{"formula": "TaN", "sg": "P-6m2", "case": "W impurity, rich limits from the elemental reference phases or the onset of spontaneous vacancy formation, neglecting secondary compound phases", "xc": "r2SCAN", "remark": "this method missed its lab check", "equilibrium activation energy Q for diffusion via Ta vacancies in the Ta-rich limit, measured from its lowest-energy site [eV]": 7.24, "equilibrium E_a for Ta-vacancy-assisted diffusion from the ground-state site, N-rich [eV]": 4.58}